Relaxed structures from a DFT study of an As dangling bond (backed by one As, one Ga and one In) near the interface of Al2O3 on As-terminated In0.5Ga0.5As(001)

They can include metastable forms and reference structures, such as a clean host or a free molecule. Learned potentials proposed many of the starting structures, and made any amorphous part.

A reaction's end (Al58As56Ga24H5In24O81, charge -1), relaxed in r2SCAN:
248
Lattice="11.849 0 0 0 11.7451 0 -0.5169 -0.4714 31.2563" pbc="T T T"
As 0.949 0.735 0.216
As 7.962 2.075 0.236
As 4.148 4.696 0.193
As 8.129 7.731 0.253
As 10.646 4.804 0.393
H 5.253 5.717 0.411
As 0.667 6.476 0.49
As 3.478 9.341 0.629
As 9.612 9.689 0.643
In 11.806 2.736 1.573
In 5.795 8.703 1.563
Ga 2.653 11.45 1.609
Ga 8.53 -0.009 1.746
In 5.726 2.921 1.684
Ga 2.626 5.689 1.896
Ga 9.009 5.915 1.855
In 11.696 8.582 1.891
As 4.111 1.282 3.016
As 10.089 1.363 3.115
As 7.389 4.396 3.115
As 4.189 7.163 3.179
As 7.259 10.156 3.21
As 1.423 4.096 3.301
As 1.398 10.109 3.307
As 10.136 7.258 3.517
Ga 8.69 2.805 4.584
Ga 2.849 2.698 4.684
In 5.713 5.691 4.702
Ga 2.814 8.609 4.679
In 5.657 11.638 4.652
In 11.586 11.59 4.681
In 11.722 5.619 4.79
Ga 8.651 8.724 4.776
As 1.422 1.266 6.132
As 7.324 1.334 6.086
As 4.129 10.116 6.147
As 4.17 4.172 6.173
As 10.025 4.196 6.163
As 1.466 7.154 6.175
As 7.284 7.2 6.169
As 10.035 10.151 6.212
In 11.673 2.743 7.616
Ga 2.792 5.66 7.626
Ga 8.672 5.716 7.609
In 11.676 8.63 7.622
Ga 2.757 11.547 7.631
Ga 8.661 11.625 7.62
In 5.762 2.736 7.664
In 5.714 8.666 7.667
As 4.138 1.256 9.099
As 10.054 1.297 9.08
As 1.41 4.217 9.09
As 7.326 4.259 9.104
As 4.124 7.141 9.087
As 10.065 7.156 9.069
As 1.394 10.109 9.113
As 7.325 10.149 9.104
Ga 8.712 2.782 10.537
Ga 8.722 8.663 10.536
In 11.646 -0.149 10.589
Ga 2.769 2.727 10.558
In 5.69 5.689 10.603
In 11.623 5.658 10.569
Ga 2.742 8.582 10.555
In 5.729 11.571 10.635
As 7.356 1.366 12.027
As 1.352 7.131 12.019
As 7.363 7.166 11.962
As 4.12 10.027 12.004
As 10.072 10.12 12.046
As 1.366 1.346 12.062
As 10.083 4.148 12.064
As 4.108 4.169 12.054
Ga 8.671 5.647 13.42
Ga 2.711 11.499 13.412
Ga 8.769 -0.049 13.491
Ga 2.677 5.62 13.488
In -0.199 8.623 13.535
In 5.802 8.62 13.475
In 5.77 2.78 13.583
In -0.158 2.797 13.697
As 4.071 1.226 14.821
As 4.19 7.013 14.758
As 7.32 10.286 14.834
As 9.94 7.121 14.87
As 1.42 10.087 14.958
As 7.344 4.329 15.061
As 10.155 1.253 15.173
As 1.336 4.347 15.235
Ga 2.944 8.548 16.199
Ga 8.573 8.695 16.201
Ga 2.694 2.519 16.434
In 5.529 11.485 16.397
Ga 8.723 2.842 16.489
In 5.531 5.633 16.549
In 11.5 6.008 16.663
In -0.171 11.339 16.741
H 2.012 7.558 16.966
As 6.519 7.898 17.494
H 8.351 0.228 17.714
As 2.063 0.553 17.799
As 7.279 1.303 17.752
As 4.527 3.456 17.772
As 4.61 9.495 17.814
As 10.082 9.527 17.95
As 9.934 4.474 18.216
As 0.013 7.924 18.49
Al 3.002 4 19.441
H 10.939 7.167 19.461
O 9.664 -0.067 19.736
O 1.408 4.729 19.755
O 6.85 5.887 19.803
Al -0.179 3.835 19.856
Al 6.917 7.869 19.887
O 0.037 2.06 19.993
Al 8.602 5.703 19.954
Al 1.576 1.108 20.085
O 6.955 9.647 20.125
Al 7.525 1.746 20.166
O 4.596 0.389 20.312
Al 8.433 10.658 20.345
O 8.704 7.481 20.437
Al 10.44 1.181 20.528
O 9.148 2.427 20.538
O 3.827 5.203 20.555
Al 5.717 10.875 20.649
Al 4.545 2.018 20.703
O 2.763 2.537 20.664
O 6.164 2.81 20.703
O 7.229 0.165 20.928
Al 5.478 5.78 20.88
Al 2.145 5.896 21.045
O 5.477 7.548 21.088
O 1.15 -0.053 21.303
O 2.664 7.564 21.425
O 11.151 3.938 21.599
O 8.735 4.999 21.605
O 0.422 6.433 21.636
Al 9.865 8.267 21.626
O 9.176 9.914 21.799
O -0.282 8.933 21.857
Al 9.35 3.387 22.038
Al 4.175 8.365 22.002
O 4.783 10.078 22.014
O 10.511 0.823 22.294
Al 6.213 3.359 22.449
O 6.247 5.166 22.412
Al 1.108 7.903 22.393
Al 0.675 10.444 22.363
O 4.449 2.693 22.474
O 2.018 4.792 22.498
Al 0.219 5.026 22.644
O 7.831 2.6 22.679
Al 2.737 3.214 22.691
Al 7.938 5.955 22.904
O 9.331 7.191 22.978
O 1.963 9.453 23.036
Al 9.755 10.921 23.137
O 1.266 2.459 23.308
Al 11.434 1.902 23.355
Al 4.825 11.018 23.571
O 5.919 0.781 23.739
O 10.134 3.066 23.695
O 4.135 7.766 23.714
O 11.418 10.784 23.794
O 8.503 0.051 23.998
Al 7.504 1.504 24.011
O 3.56 0.553 24.109
O 1.268 7.355 24.101
O 7.121 7.118 24.208
O 6.128 3.188 24.311
O -0.368 5.219 24.333
Al 4.662 1.982 24.416
O 8.332 4.911 24.384
O 6.166 10.046 24.365
O 9.091 9.462 24.497
O 3.253 3.324 24.606
Al 8.854 7.746 24.604
Al 2.617 8.613 24.556
Al 5.429 7.227 24.772
O 3.802 10.009 24.845
Al 9.979 4.363 24.912
Al 7.759 10.468 24.94
O -0.009 1.44 25.028
Al 6.7 4.658 25.094
Al 1.565 2.423 25.201
O 5.145 5.524 25.263
Al 0.854 6.132 25.32
Al -0.115 -0.258 25.377
Al 3.047 -0.265 25.66
O 7.933 1.694 25.802
Al 3.633 4.644 25.791
O 2.51 5.931 25.94
O 9.612 6.99 25.948
O 1.376 10.766 25.915
Al 5.357 9.886 25.981
O 1.018 3.708 26.242
O 2.486 1.327 26.283
O 4.972 1.988 26.253
O 5.363 8.127 26.311
O 2.282 8.472 26.322
O 10.344 0.061 26.477
O 9.884 3.499 26.452
Al 9.568 1.7 26.585
O 7.155 10.284 26.583
O 6.843 4.119 26.744
Al 6.587 2.354 26.752
O 0.336 6.74 26.914
O 4.443 11.136 26.878
Al 10.618 7.574 27.24
O 11.178 9.273 27.263
Al 1.173 9.582 27.331
O 3.554 3.881 27.439
Al 3.54 2.06 27.524
Al 2.188 7.013 27.471
Al 1.137 3.675 27.976
Al 5.242 7.646 28.04
Al 10.663 10.85 27.983
O 3.871 6.552 28.249
Al 7.731 10.04 28.246
Al 9.724 3.73 28.304
Al 6.786 4.869 28.337
O 6.933 2.049 28.421
O 9.416 1.952 28.362
O 6.623 6.605 28.412
O 8.441 8.482 28.365
O 0.507 11.154 28.363
O 1.889 2.155 28.62
Al 4.785 11.24 28.64
O -0.462 4.126 28.681
O 1.722 5.312 28.697
O 1.805 8.471 28.657
O 9.088 11.133 28.721
O 8.494 4.935 28.755
O 10.374 6.777 28.83
O 4.737 9.181 28.785
O 4.489 1.361 28.893
Al 3.652 4.911 28.966
O 6.582 11.192 28.999
Al 8.47 6.876 29.09
Al 8.035 0.827 29.196
O 5.458 4.123 29.215
O 3.013 11.061 29.193
Al 1.589 0.481 29.347
Al -0.045 5.758 29.331
Al 3.092 9.296 29.585
Al 5.702 2.378 29.696
H 9.526 9.425 30.472

A reaction's end (Al58As56Ga24H5In24O81, charge -1), relaxed in r2SCAN:
248
Lattice="11.849 0 0 0 11.7451 0 -0.5169 -0.4714 31.2563" pbc="T T T"
As 0.952 0.753 0.221
As 7.95 2.077 0.225
As 4.15 4.717 0.198
As 8.13 7.746 0.255
As 10.665 4.843 0.401
H 5.258 5.741 0.389
As 0.686 6.511 0.491
As 3.484 9.364 0.632
As 9.614 9.708 0.639
In 11.819 2.766 1.571
In 5.803 8.726 1.567
Ga 2.665 11.479 1.608
Ga 8.535 0.014 1.747
In 5.736 2.952 1.686
Ga 2.639 5.722 1.903
Ga 9.021 5.948 1.862
In 11.707 8.619 1.889
As 4.122 1.314 3.019
As 10.097 1.395 3.114
As 7.402 4.427 3.116
As 4.198 7.198 3.191
As 7.267 10.185 3.215
As 1.434 4.127 3.305
As 1.409 10.145 3.309
As 10.151 7.294 3.519
Ga 8.705 2.842 4.589
In 5.672 -0.068 4.656
Ga 2.864 2.735 4.689
In 5.732 5.727 4.707
Ga 2.821 8.651 4.689
In 11.602 11.631 4.684
In 11.737 5.657 4.793
Ga 8.668 8.762 4.78
As 1.437 1.307 6.14
As 7.337 1.377 6.093
As 4.185 4.212 6.178
As 10.038 4.239 6.171
As 1.469 7.199 6.184
As 7.3 7.241 6.175
As 4.141 10.162 6.155
As 10.053 10.191 6.217
Ga 8.683 -0.076 7.622
In 11.691 2.79 7.622
Ga 2.811 5.712 7.624
Ga 8.689 5.764 7.621
In 11.68 8.67 7.646
Ga 2.775 11.597 7.645
In 5.779 2.782 7.674
In 5.73 8.713 7.67
As 4.155 1.312 9.12
As 10.075 1.341 9.084
As 1.424 4.282 9.088
As 7.344 4.308 9.115
As 4.145 7.186 9.09
As 10.053 7.213 9.106
As 1.421 10.143 9.122
As 7.343 10.198 9.104
Ga 8.738 2.833 10.54
In 5.76 -0.126 10.64
In 11.667 -0.117 10.585
Ga 2.791 2.815 10.56
In 11.643 5.721 10.578
In 5.721 5.753 10.611
Ga 2.775 8.626 10.572
Ga 8.7 8.725 10.585
As 1.396 1.401 12.022
As 7.38 1.421 12.033
As 1.375 7.186 12.037
As 7.315 7.249 12.039
As 4.181 10.057 12.018
As 10.091 4.216 12.064
As 4.137 4.256 12.078
As 10.087 10.175 12.062
Ga 2.784 -0.16 13.347
Ga 8.687 5.732 13.427
Ga 8.771 -0.003 13.505
Ga 2.694 5.687 13.526
In -0.149 2.819 13.648
In 5.805 2.85 13.58
In 5.74 8.649 13.645
In -0.187 8.67 13.556
As 4.143 1.258 14.804
As 9.995 7.139 14.904
As 1.428 10.25 14.862
As 7.422 10.284 14.901
As 3.986 7.151 14.989
As 7.343 4.428 15.058
As 10.144 1.35 15.164
As 1.389 4.298 15.177
Ga 8.813 8.799 16.326
In 5.63 -0.193 16.386
Ga 2.785 2.556 16.414
Ga 2.665 8.768 16.412
Ga 8.751 2.974 16.488
In 5.548 5.734 16.569
In -0.171 5.999 16.581
In -0.106 11.481 16.66
As 6.598 7.991 17.515
H 8.443 0.351 17.712
As 7.341 1.393 17.736
As 2.118 0.615 17.783
As 4.58 3.514 17.764
As 4.683 9.632 17.892
As 0.833 7.969 17.967
As 10.645 9.433 17.958
As 10.03 4.565 18.21
H 3.618 6.519 18.441
H 3.296 7.153 18.679
Al 3.022 3.945 19.447
O 9.584 -0.211 19.747
Al -0.165 3.758 19.844
O 1.42 4.652 19.752
O 6.89 5.876 19.82
Al 6.936 7.827 19.902
O 0.002 1.969 19.965
Al 8.651 5.695 19.956
Al 1.583 1.066 20.083
Al 7.475 1.736 20.155
O 6.957 9.588 20.2
O 4.483 0.358 20.329
O 8.781 7.468 20.401
Al 10.403 1.067 20.491
O 9.134 2.348 20.514
Al 8.323 10.668 20.504
Al 5.587 10.789 20.522
O 3.836 5.124 20.601
O 2.75 2.508 20.69
O 6.119 2.794 20.705
Al 4.516 1.97 20.762
O 7.095 0.16 20.892
Al 5.488 5.73 20.875
Al 2.128 5.853 21.014
O 5.468 7.495 21.083
O 1.149 -0.102 21.289
O 2.651 7.514 21.417
O 11.156 3.866 21.584
O 8.758 4.96 21.598
O 0.386 6.401 21.592
Al 9.862 8.251 21.637
O -0.295 8.905 21.848
O 9.141 9.878 21.868
Al 9.348 3.327 22.008
Al 4.163 8.311 21.995
O 4.739 10.028 21.983
O 10.505 0.752 22.273
O 6.262 5.129 22.411
Al 1.093 7.859 22.374
Al 0.668 10.407 22.361
O 4.439 2.66 22.503
Al 6.203 3.328 22.455
O 1.987 4.773 22.491
Al 0.192 4.998 22.614
O 7.816 2.554 22.652
Al 2.721 3.202 22.684
Al 7.947 5.907 22.905
O 9.308 7.169 22.978
O 1.946 9.404 23.028
Al 9.758 10.87 23.191
Al 11.431 1.855 23.321
O 1.261 2.421 23.292
Al 4.812 10.978 23.537
O 5.909 0.745 23.744
O 10.118 3.005 23.671
O 4.121 7.722 23.71
O 11.426 10.743 23.81
O 8.489 0.022 24.001
Al 7.49 1.479 24.009
O 3.549 0.517 24.093
O 1.25 7.302 24.081
O 7.111 7.064 24.222
O 6.135 3.152 24.313
O -0.391 5.177 24.308
O 6.149 10 24.343
Al 4.647 1.948 24.409
O 8.334 4.864 24.376
Al 2.6 8.569 24.544
O 9.079 9.437 24.526
O 3.235 3.303 24.6
Al 8.834 7.717 24.612
Al 5.415 7.19 24.77
O 3.785 9.973 24.831
Al 9.975 4.3 24.889
Al 7.731 10.44 24.935
O -0.018 1.413 25.007
Al 6.698 4.637 25.088
Al 1.55 2.401 25.185
O 5.134 5.486 25.257
Al 0.841 6.077 25.305
Al -0.112 -0.276 25.385
Al 3.037 -0.293 25.646
O 7.921 1.665 25.8
Al 3.621 4.615 25.786
O 2.501 5.904 25.93
O 1.372 10.746 25.927
O 9.59 6.964 25.954
Al 5.332 9.854 25.963
O 4.955 1.97 26.246
O 0.999 3.694 26.223
O 2.473 1.306 26.264
O 5.346 8.096 26.305
O 2.259 8.442 26.309
O 9.879 3.461 26.439
O 10.34 0.037 26.474
Al 9.552 1.667 26.585
O 7.123 10.26 26.574
Al 6.571 2.334 26.741
O 6.839 4.098 26.739
O 0.324 6.702 26.894
O 4.428 11.11 26.863
Al 10.616 7.541 27.229
O 11.168 9.242 27.257
Al 1.161 9.556 27.329
O 3.53 3.856 27.435
Al 3.519 2.035 27.514
Al 2.17 6.984 27.458
Al 1.121 3.657 27.961
Al 5.227 7.621 28.036
Al 10.643 10.817 27.978
O 3.856 6.528 28.239
Al 7.704 10.021 28.238
Al 9.71 3.708 28.287
Al 6.775 4.845 28.334
O 9.398 1.932 28.359
O 6.915 2.025 28.409
O 6.609 6.581 28.416
O 8.415 8.467 28.367
O 0.482 11.125 28.371
O 1.867 2.13 28.601
Al 4.766 11.217 28.627
O 11.371 4.103 28.673
O 1.704 5.288 28.692
O 1.794 8.443 28.651
O 9.065 11.114 28.705
O 8.483 4.912 28.752
O 10.363 6.757 28.825
O 4.721 9.158 28.775
O 4.468 1.338 28.884
Al 3.635 4.89 28.96
O 6.561 11.175 28.994
Al 8.458 6.86 29.085
Al 8.017 0.809 29.188
O 5.441 4.098 29.204
O 2.992 11.037 29.172
Al 1.569 0.46 29.337
Al -0.065 5.73 29.34
Al 3.078 9.275 29.577
Al 5.686 2.353 29.684
H 9.522 9.441 30.466

A reaction's end (Al58As56Ga24H5In24O81, charge -1), relaxed in HSE06:
248
Lattice="11.849 0 0 0 11.7451 0 -0.5169 -0.4714 31.2563" pbc="T T T"
As 0.901 0.709 0.203
As 7.976 2.076 0.232
As 4.154 4.713 0.209
As 8.111 7.75 0.249
As 10.63 4.802 0.389
H 5.253 5.739 0.434
As 0.638 6.473 0.496
As 3.43 9.312 0.632
As 9.591 9.69 0.636
In 5.765 8.717 1.544
In 11.787 2.726 1.551
Ga 2.627 11.446 1.587
Ga 8.512 -0.003 1.729
In 5.711 2.913 1.659
Ga 8.985 5.914 1.838
Ga 2.607 5.698 1.887
In 11.674 8.585 1.873
As 4.094 1.281 2.988
As 10.073 1.363 3.101
As 7.363 4.389 3.091
As 4.17 7.173 3.166
As 7.235 10.16 3.186
As 1.395 4.093 3.276
As 1.369 10.11 3.287
As 10.116 7.261 3.494
Ga 8.668 2.806 4.561
In 5.632 11.638 4.623
Ga 2.825 2.696 4.656
In 5.691 5.689 4.672
Ga 2.783 8.614 4.66
Ga 8.624 8.724 4.75
In 11.564 11.588 4.658
In 11.694 5.616 4.757
As 1.394 1.266 6.107
As 7.294 1.336 6.058
As 4.149 4.174 6.142
As 10.003 4.2 6.138
As 1.423 7.157 6.146
As 7.255 7.198 6.14
As 4.106 10.125 6.122
As 10.016 10.149 6.185
In 5.736 2.739 7.631
In 11.645 2.743 7.58
Ga 2.764 5.668 7.583
Ga 8.645 5.718 7.583
In 11.636 8.623 7.602
In 5.686 8.667 7.628
Ga 2.733 11.555 7.607
Ga 8.639 11.626 7.585
As 10.036 1.296 9.046
As 1.37 4.234 9.044
As 4.102 7.142 9.046
As 4.117 1.268 9.075
As 7.294 4.26 9.075
As 10.017 7.163 9.061
As 1.373 10.094 9.077
As 7.297 10.147 9.06
Ga 2.74 2.765 10.506
Ga 8.687 2.78 10.5
In 11.593 5.667 10.532
Ga 2.732 8.582 10.525
Ga 8.655 8.664 10.529
In 11.619 11.572 10.535
In 5.663 5.698 10.561
In 5.718 11.572 10.584
As 1.352 1.341 11.967
As 7.324 1.362 11.988
As 4.084 4.197 12.023
As 10.043 4.169 12.019
As 1.33 7.131 11.985
As 7.256 7.196 11.979
As 4.146 10.013 11.968
As 10.044 10.107 12.005
Ga 2.761 -0.196 13.295
Ga 8.721 -0.082 13.44
Ga 8.601 5.665 13.372
In 5.741 2.791 13.524
Ga 2.641 5.626 13.469
In 11.621 8.611 13.492
In -0.203 2.746 13.579
In 5.703 8.603 13.585
As 4.106 1.206 14.786
As 9.926 7.095 14.826
As 1.392 10.202 14.796
As 3.977 7.074 14.923
As 7.348 10.24 14.867
As 7.261 4.354 14.993
As 10.08 1.266 15.067
As 1.339 4.22 15.107
Ga 8.717 8.726 16.262
Ga 2.8 8.809 16.274
In 5.582 -0.237 16.391
Ga 2.732 2.501 16.393
Ga 8.713 2.896 16.395
In 5.515 5.681 16.547
In 11.425 5.701 16.463
In -0.127 11.488 16.568
As 0.652 7.923 17.459
As 6.557 7.928 17.529
H 8.394 0.285 17.726
As 7.299 1.342 17.732
As 4.52 3.512 17.727
As 2.067 0.557 17.763
As 10.57 9.449 17.84
As 4.642 9.54 17.854
As 9.868 4.347 18.078
H 0.961 7.66 18.917
Al 3.014 4.017 19.447
O 9.695 -0.125 19.785
O 1.439 4.769 19.803
O -0.003 2.175 19.907
Al -0.255 4.021 19.919
O 7.07 5.942 19.902
Al 7.044 7.852 19.928
Al 1.512 1.187 20.029
Al 8.913 5.757 20.048
Al 7.473 1.802 20.158
H 10.68 5.61 20.164
O 7.018 9.657 20.156
O 4.607 0.375 20.313
Al 10.421 1.268 20.424
O 9.101 2.474 20.523
O 3.898 5.216 20.54
O 8.856 7.591 20.451
Al 8.411 10.721 20.466
O 2.783 2.526 20.564
Al 5.719 10.862 20.641
Al 4.506 1.988 20.746
O 6.108 2.824 20.718
Al 5.586 5.763 20.844
O 7.209 0.21 20.939
Al 2.218 5.903 21.077
O 5.547 7.533 21.096
O 1.045 -0.005 21.226
O 2.708 7.593 21.415
O 8.791 4.967 21.69
O 0.499 6.431 21.681
O 11.263 3.771 21.79
Al 9.861 8.336 21.753
O -0.265 8.93 21.837
O 9.194 10.009 21.912
Al 4.241 8.342 22.004
O 4.818 10.067 22.022
Al 9.329 3.341 22.125
O 10.475 1.056 22.252
Al 0.673 10.467 22.308
O 6.257 5.133 22.412
Al 1.143 7.928 22.388
O 4.433 2.665 22.498
Al 6.2 3.332 22.481
O 2.106 4.84 22.551
O 7.805 2.532 22.693
Al 0.29 5.036 22.69
Al 2.807 3.291 22.849
Al 7.918 5.913 22.922
O 9.245 7.218 23.033
O 1.955 9.498 23.014
Al 9.823 11.263 22.978
Al 11.455 2.164 23.293
O 1.336 2.514 23.356
Al 4.851 11.005 23.59
O 4.132 7.776 23.72
O 11.383 10.864 23.697
O 5.935 0.766 23.785
O 10.065 3.146 23.82
O 8.528 -0.016 24.037
O 3.583 0.546 24.132
Al 7.523 1.46 24.056
O 1.283 7.409 24.104
O 6.109 3.196 24.335
O 7.062 7.021 24.299
O 8.293 4.912 24.411
O -0.304 5.234 24.363
O 6.181 10.018 24.377
Al 4.683 1.959 24.472
Al 2.614 8.654 24.544
O 3.292 3.326 24.668
Al 8.795 7.59 24.727
Al 5.378 7.217 24.82
O 3.81 10.013 24.845
O -0.025 1.488 24.945
O 9.051 9.253 24.89
Al 9.961 4.521 25.017
Al 7.792 10.371 24.976
Al 6.662 4.691 25.106
Al 1.552 2.403 25.237
Al -0.127 -0.205 25.297
O 5.091 5.519 25.308
Al 0.866 6.205 25.327
Al 3.037 -0.276 25.665
O 7.951 1.706 25.812
Al 3.606 4.639 25.857
O 9.685 6.686 25.939
O 1.338 10.765 25.857
O 2.493 5.936 25.967
Al 5.359 9.894 25.999
O 2.483 1.307 26.301
O 4.98 1.969 26.29
O 1.044 3.668 26.298
O 5.335 8.135 26.343
O 2.274 8.487 26.309
O 10.385 0.111 26.459
O 9.88 3.547 26.507
Al 9.593 1.749 26.581
O 7.092 10.332 26.607
Al 6.598 2.369 26.752
O 6.819 4.135 26.756
O 0.348 6.76 26.935
O 4.405 11.112 26.901
Al 10.593 7.529 27.23
O 11.153 9.239 27.241
Al 1.14 9.574 27.299
O 3.549 3.863 27.486
Al 2.186 7.035 27.479
Al 3.537 2.037 27.551
Al 10.661 10.839 27.923
Al 1.137 3.65 28.022
Al 5.221 7.645 28.067
Al 7.729 10.022 28.227
Al 9.716 3.734 28.344
O 3.851 6.549 28.27
O 8.447 8.448 28.293
O 0.507 11.117 28.339
O 9.418 1.95 28.368
O 6.939 2.037 28.416
Al 6.77 4.869 28.355
O 6.6 6.604 28.437
O 1.892 2.123 28.648
O 1.799 8.482 28.641
O -0.462 4.109 28.722
O 1.715 5.289 28.735
O 9.09 11.114 28.676
Al 4.786 11.222 28.657
O 8.472 4.937 28.782
O 10.365 6.758 28.832
O 4.726 9.174 28.82
O 4.497 1.341 28.912
Al 3.632 4.907 28.993
O 6.591 11.166 29.025
Al 8.459 6.87 29.093
Al 8.043 0.809 29.173
O 5.459 4.11 29.243
O 3.014 11.06 29.228
Al 1.572 0.448 29.346
Al -0.047 5.748 29.337
Al 3.071 9.297 29.589
Al 5.716 2.362 29.687
H 9.492 9.437 30.464

A reaction's end (Al58As56Ga24H5In24O81, charge -1), relaxed in HSE06:
248
Lattice="11.849 0 0 0 11.7451 0 -0.5169 -0.4714 31.2563" pbc="T T T"
As 0.948 0.751 0.22
As 7.957 2.086 0.219
As 4.166 4.722 0.191
As 8.127 7.748 0.262
As 10.662 4.833 0.384
H 5.267 5.753 0.388
As 0.668 6.501 0.472
As 3.477 9.353 0.636
As 9.605 9.697 0.642
In 11.818 2.765 1.563
In 5.801 8.73 1.559
Ga 2.668 11.48 1.601
Ga 8.534 0.012 1.739
In 5.729 2.949 1.673
Ga 2.634 5.725 1.88
Ga 9.018 5.935 1.851
In 11.703 8.609 1.873
As 4.126 1.313 3.011
As 10.099 1.393 3.103
As 7.394 4.417 3.104
As 4.198 7.195 3.172
As 7.262 10.184 3.204
As 1.427 4.131 3.288
As 1.401 10.137 3.291
As 10.152 7.286 3.504
Ga 8.701 2.835 4.58
In 5.668 11.671 4.648
Ga 2.856 2.733 4.676
In 5.726 5.723 4.689
Ga 2.815 8.645 4.673
In 11.599 11.621 4.668
In 11.732 5.653 4.781
Ga 8.664 8.754 4.767
As 1.425 1.3 6.125
As 7.329 1.37 6.083
As 4.138 10.156 6.142
As 4.184 4.21 6.164
As 10.038 4.235 6.159
As 1.46 7.194 6.172
As 7.291 7.233 6.161
As 10.054 10.184 6.203
Ga 8.678 -0.084 7.612
In 11.684 2.782 7.609
Ga 2.804 5.707 7.613
Ga 8.683 5.757 7.612
In 11.675 8.664 7.634
Ga 2.768 11.591 7.634
In 5.772 2.777 7.659
In 5.724 8.706 7.655
As 4.154 1.305 9.106
As 10.073 1.334 9.074
As 1.41 4.275 9.075
As 7.332 4.299 9.104
As 4.143 7.181 9.078
As 10.053 7.207 9.095
As 1.411 10.135 9.112
As 7.334 10.188 9.092
Ga 2.783 2.808 10.545
Ga 8.727 2.822 10.534
In 5.757 -0.132 10.624
In 11.658 -0.127 10.574
In 5.711 5.743 10.599
In 11.634 5.712 10.569
Ga 2.771 8.62 10.564
Ga 8.695 8.716 10.575
As 1.383 1.395 12.007
As 7.365 1.41 12.03
As 1.365 7.176 12.026
As 7.305 7.237 12.026
As 4.186 10.052 12.006
As 4.134 4.241 12.063
As 10.083 4.209 12.057
As 10.081 10.169 12.056
Ga 2.784 -0.159 13.325
Ga 8.665 5.716 13.424
Ga 8.761 -0.013 13.507
Ga 2.685 5.668 13.509
In -0.193 8.663 13.544
In -0.166 2.802 13.635
In 5.794 2.842 13.578
In 5.743 8.64 13.631
As 4.137 1.251 14.804
As 1.434 10.24 14.833
As 9.988 7.13 14.887
As 7.407 10.271 14.908
As 4.001 7.125 14.958
As 7.313 4.423 15.066
As 10.134 1.343 15.168
As 1.37 4.279 15.161
Ga 8.814 8.784 16.318
In 5.605 -0.214 16.388
Ga 2.762 2.546 16.408
Ga 2.697 8.751 16.354
Ga 8.73 2.973 16.498
In 5.515 5.728 16.592
In -0.191 5.978 16.555
In -0.081 11.483 16.624
As 6.571 7.986 17.506
H 8.422 0.339 17.712
As 7.316 1.378 17.74
As 2.122 0.598 17.788
As 4.547 3.509 17.773
As 0.897 7.934 17.881
As 10.698 9.421 17.906
As 4.649 9.593 17.859
As 9.989 4.579 18.215
Al 2.973 3.964 19.441
O 9.559 -0.216 19.74
H 10.762 7.644 19.746
O 1.375 4.661 19.77
O 6.789 5.85 19.778
Al -0.202 3.754 19.852
Al 8.539 5.694 19.947
Al 6.85 7.85 19.907
O -0.022 1.965 19.967
Al 1.558 1.06 20.086
Al 7.464 1.733 20.163
H 11.113 7.161 20.221
O 6.906 9.623 20.18
O 4.485 0.373 20.311
Al 10.381 1.055 20.494
O 9.122 2.343 20.517
O 8.592 7.459 20.468
Al 8.3 10.668 20.504
O 3.789 5.171 20.558
Al 5.583 10.823 20.567
Al 4.505 1.989 20.729
O 2.732 2.515 20.689
O 6.111 2.797 20.701
O 7.092 0.168 20.928
Al 5.439 5.744 20.877
Al 2.111 5.863 21.038
O 5.422 7.509 21.092
O 1.138 -0.107 21.299
O 2.625 7.526 21.446
O 11.133 3.878 21.588
O 8.711 4.948 21.575
Al 9.846 8.223 21.595
O 0.402 6.387 21.66
O 9.138 9.861 21.843
O -0.308 8.905 21.91
Al 9.332 3.33 22.003
Al 4.128 8.333 22.014
O 4.719 10.049 22.001
O 10.496 0.741 22.27
Al 6.191 3.331 22.448
O 6.233 5.135 22.403
Al 1.081 7.861 22.428
Al 0.658 10.407 22.38
O 4.43 2.657 22.487
O 1.999 4.758 22.495
Al 0.207 4.959 22.64
O 7.802 2.553 22.651
Al 2.714 3.181 22.672
Al 7.932 5.914 22.883
O 9.312 7.152 22.963
O 1.938 9.41 23.058
Al 9.745 10.828 23.195
Al 11.417 1.84 23.321
O 1.241 2.434 23.29
Al 4.8 10.984 23.561
O 10.108 3 23.663
O 4.114 7.739 23.725
O 5.9 0.745 23.76
O 11.415 10.759 23.825
O 8.479 0.007 23.993
Al 7.487 1.468 24
O 3.544 0.522 24.103
O 1.249 7.306 24.124
O 7.107 7.06 24.215
O 6.121 3.161 24.305
O -0.386 5.16 24.326
Al 4.642 1.953 24.412
O 8.329 4.87 24.36
O 6.134 9.999 24.352
O 9.06 9.431 24.497
O 3.231 3.301 24.595
Al 8.839 7.707 24.589
Al 2.595 8.574 24.569
Al 5.412 7.198 24.772
O 3.777 9.982 24.849
Al 9.965 4.293 24.878
Al 7.718 10.433 24.928
O -0.014 1.422 25.007
Al 6.688 4.647 25.069
Al 1.55 2.41 25.181
O 5.124 5.493 25.25
Al 0.839 6.066 25.333
Al -0.111 -0.263 25.395
Al 3.034 -0.283 25.658
O 7.918 1.669 25.788
Al 3.613 4.616 25.784
O 2.502 5.911 25.949
O 9.601 6.991 25.943
O 1.369 10.754 25.94
Al 5.327 9.856 25.975
O 4.95 1.982 26.244
O 1.015 3.707 26.221
O 2.471 1.315 26.265
O 5.345 8.098 26.309
O 2.254 8.452 26.328
O 9.872 3.462 26.433
O 10.346 0.056 26.483
Al 9.541 1.676 26.586
O 7.122 10.258 26.571
Al 6.569 2.349 26.723
O 6.835 4.112 26.722
O 0.323 6.702 26.922
O 4.429 11.12 26.867
Al 10.612 7.554 27.23
O 11.166 9.253 27.267
Al 1.157 9.564 27.343
O 3.529 3.861 27.435
Al 3.519 2.043 27.512
Al 2.175 6.996 27.469
Al 1.133 3.664 27.959
Al 5.226 7.626 28.04
Al 10.645 10.83 27.982
Al 7.702 10.03 28.234
Al 9.709 3.717 28.284
Al 6.775 4.851 28.321
O 3.854 6.537 28.252
O 9.392 1.943 28.356
O 6.913 2.031 28.39
O 6.605 6.585 28.417
O 8.403 8.476 28.377
O 0.483 11.129 28.379
O 1.87 2.134 28.601
Al 4.767 11.228 28.626
O 11.373 4.113 28.653
O 8.479 4.919 28.74
O 1.71 5.285 28.699
O 1.796 8.454 28.66
O 9.062 11.123 28.699
O 10.349 6.765 28.818
O 4.724 9.164 28.776
O 4.469 1.345 28.882
Al 3.635 4.893 28.957
O 6.562 11.184 28.988
Al 8.449 6.868 29.085
Al 8.01 0.817 29.177
O 5.446 4.103 29.195
O 2.999 11.045 29.18
Al 1.574 0.466 29.34
Al -0.066 5.742 29.309
Al 3.083 9.283 29.581
Al 5.691 2.36 29.667
H 9.498 9.439 30.467
